1. AgCaGe$_{2}$O$_{6}$ [C2/c]: DFT-r2SCAN Curie-Weiss temperature θ$_{CW}$ 1.3 K
2. O$_{4}$RuSb [P2/c]: DFT-r2SCAN Curie-Weiss temperature θ$_{CW}$ 47 K